SiH2 adsorbed on bare CoSi2(111), ending in a Si-Co-Si trilayer, coverage 0.91 per nm², intact by vdW-DF2 → shortest bond from adsorbate Si to surface Co 2.33 Å